Simulation summary

According to r2SCAN+rVV10//rev-vdW-DF2, the reaction CH3NCH2* → CH3NCH* + H* on Al-terminated NiAl(100) (remark: not checked against measurements) has a reaction energy (each species adsorbed separately) of -0.28 eV. According to r2SCAN+rVV10//rev-vdW-DF2, decomposition of adsorbed CHCHCO to adsorbed C2H2 and adsorbed CO on the Ir(100) surface (remark: not checked against measurements) has a reaction energy (each species adsorbed separately) of -1.59 eV. According to RPBE//rev-vdW-DF2, the elementary step *CH3OH → *CH3O + *H on Rh(211) in the presence of 1.7 adsorbed MeCp per nm² (slab cell with a surface area of 1.78 nm²) (remark: not checked against measurements; the layer has a lower arrangement that the search missed) has a reaction energy (each species adsorbed separately) of -0.44 eV. According to optB88-vdW//rev-vdW-DF2, the reaction Al(CH3CH(CH2)CH3)(iPr-amd)* → Al(CH3CH(CH2)CH3)* + iPr-amd* on Al/Cu-terminated θ-CuAl2(101) (iPr-amd: N,N'-diisopropylacetamidinate) (remark: this method puts whole depositions too far uphill) has a reaction energy (each species adsorbed separately) of 0.53 eV.